Calculated properties

[HSE06 on r2SCAN geometries] a-InZnO (In:Zn = 5:1), Zn atom (bonded to 4 O at 1.93 to 2.03 Å), non-defective cell, melt-quench realization 1 (remark: such values missed their lab check; a learned potential made the glass): quadrupole coupling C_Q of ⁶⁷Zn = 22.1 MHz
[rev-vdW-DF2] 3-layer WSe2 slab in the AbA-CaC-AcA stacking configuration, stacking listed bottom to top, anions in uppercase (remark: not checked against measurements): spacing between the facing atomic planes of layers 1 and 2 (from the bottom) = 3.184 Å, spacing between the facing atomic planes of layers 2 and 3 (from the bottom) = 3.175 Å
[harmonic transition-state theory on r2SCAN+rVV10//rev-vdW-DF2] CH3CCHCCH2* dissociation to CH3CCHCCH* + H* on the CoAl(110) surface exposing both Al and Co (remark: the same calculation in rev-vdW-DF2 missed its lab check on barriers; the slab's lower magnetic state isn't used): log10 of the forward rate constant in s⁻¹ (200 °C) = 12.9, log10 of the forward rate constant in s⁻¹ (300 °C) = 12.9, log10 of the forward rate constant in s⁻¹ (400 °C) = 13.0, log10 of the backward rate constant in s⁻¹ (300 °C, per site at unit coverages) = 4.2
[optB88-vdW//rev-vdW-DF2] C2H4_ad → 2 CH2_ad on Co/Si-terminated CoSi(100) (remark: not checked against measurements): reaction energy (each species adsorbed separately) = 0.61 eV